Q: What does r²SCAN give for SrAu<sub>2</sub>Al<sub>2</sub> (space group I4/mmm)?
A: The product of resistivity and electron mean free path along the least favourable axis is 13.0 ×10⁻¹⁶ Ω m².